First-principles data

| Crystal | Space group | Method | Remark | Result |
|---|---|---|---|---|
| Ba₃Ca₂Mg₃ | Immm | r2SCAN meta-GGA | - | C11 22.2 GPa; C12 11.6 GPa; C13 12.4 GPa; C22 36.7 GPa; C23 2.2 GPa; C33 31.0 GPa |
| LiMn₂O₄ | C2/m | r2SCAN+U | - | C11 221 GPa; C12 73.5 GPa; C13 86.3 GPa; C22 279 GPa; C23 64.0 GPa; C33 244 GPa |
| AgInS2 | R3m | r2SCAN meta-GGA | - | C11 97.1 GPa; C12 47.8 GPa; C13 54.3 GPa; C33 126 GPa; C44 12.5 GPa; C14 -8.1 GPa |
| YAuSn | P6₃mc | r2SCAN meta-GGA | - | C11 161 GPa; C12 83.7 GPa; C13 44.7 GPa; C33 124 GPa; C44 55.0 GPa |
| MoF₄ | P1 | r2SCAN+U+rVV10 | - | C44 1.0 GPa; C55 10.1 GPa; C66 79.8 GPa; C14 2.8 GPa; C15 -0.3 GPa; C16 -0.6 GPa |
| Magnéli phase Ti6O11 | P-1 | r2SCAN+U | - | C45 -12.9 GPa; C46 -8.3 GPa; C56 -8.4 GPa |
| Cs₂K₃CuAs₂ | P6₃/mmc | r2SCAN+rVV10 | elastically unstable | C11 31.0 GPa; C12 14.9 GPa; C13 8.0 GPa; C33 38.6 GPa; C44 -2.3 GPa |
| Ni3Ir8 | C2/m | r2SCAN meta-GGA | - | C46 5.6 GPa |